First-principles data

| Formula | Space group | System | Theory | Remark | Result | experimental value |
|---|---|---|---|---|---|---|
| MnCuCl4 | Cmmm | - | DFT-PBE | doubtful: it relaxed to a cell whose proportions differ from the given one's by over 8% | minimum optical phonon frequency ω_min at the Γ point (imaginary modes negative) 27.77 cm^-1 | - |
| Cd3SSeTe | P3m1 | - | MACE-MPA-0 (machine-learned potential) | - | minimum optical phonon frequency ω_min at the Γ point (imaginary modes negative) 29.87 cm^-1 | - |
| Mo3S4Se2 | - | nanosheet, -1% in-plane biaxial strain | DFT (LDA) | - | minimum optical phonon frequency ω_min at the Γ point (imaginary modes negative) 116.5 cm^-1 | - |
| wurtzite GaN | P63mc | -1.5% biaxial strain in the (0001) plane | DFT-PBE | - | minimum optical phonon frequency ω_min at the Γ point (imaginary modes negative) 134.7 cm^-1; average ε∞ 5.906; direction-averaged n(0) 2.430 | unstrained GaN (P63mc): electronic permittivity = 5.3; unstrained GaN (wurtzite, P63mc): refractive index = 2.6 (at 360 nm, near band-gap wavelength) |
| Fe2OS | R3m | - | PET-OMat-S (machine-learned potential) | doubtful: it relaxed to a cell whose proportions differ from the given one's by over 8% | minimum optical phonon frequency ω_min at the Γ point (imaginary modes negative) -164.9 cm^-1 | - |
| Sn2GeSi | Pmm2 | -2% biaxial strain in the (001) plane | DFT-PBE | - | minimum optical phonon frequency ω_min at the Γ point (imaginary modes negative) 55.14 cm^-1 | - |
| SnSi2Ge3 | Imm2 | (001) biaxial strain, ε = -2.4% | DFT-PBE | - | minimum optical phonon frequency ω_min at the Γ point (imaginary modes negative) 59.96 cm^-1 | - |
| GaAl4InN6 | P3m1 | - | PET-OMat-S (machine-learned potential) | - | minimum optical phonon frequency ω_min at the Γ point (imaginary modes negative) 76.56 cm^-1 | - |
| Cs2PdC2 | P-3m1 | at 0.5 GPa | DFT-PBE | - | minimum optical phonon frequency ω_min at the Γ point (imaginary modes negative) 26.57 cm^-1 | - |
| Ti2PdNiSi4 | Pm | - | DFT-PBEsol | - | minimum optical phonon frequency ω_min at the Γ point (imaginary modes negative) 96.32 cm^-1 | - |
| CdIn2SiO6 | P-6m2 | - | MACE-MPA-0 (machine-learned potential) | - | minimum optical phonon frequency ω_min at the Γ point (imaginary modes negative) -174.2 cm^-1 | - |
| GaPb2SbO6 | P4/mmm | - | PET-MAD-S 1.6 (machine-learned potential) | - | minimum optical phonon frequency ω_min at the Γ point (imaginary modes negative) -54.93 cm^-1 | - |
| BN | - | nanosheet, +3% in-plane biaxial strain | non-SCC DFTB+LJ (tight binding) | - | minimum optical phonon frequency ω_min at the Γ point (imaginary modes negative) 706.5 cm^-1 | - |
| NbP | I41md | +0.75% biaxial strain in the (001) plane | PET-OMat-S (machine-learned potential) | - | minimum optical phonon frequency ω_min at the Γ point (imaginary modes negative) 176.7 cm^-1 | - |
| Ga2InAs3 | I-4m2 | +2.4% (001) biaxial strain, out-of-plane dimension fixed | PET-OMAD-S (machine-learned potential) | - | minimum optical phonon frequency ω_min at the Γ point (imaginary modes negative) 57.04 cm^-1 | - |
| SnO | Pmn2_1 | - | DFT (LDA) | - | minimum optical phonon frequency ω_min at the Γ point (imaginary modes negative) 99.59 cm^-1 | - |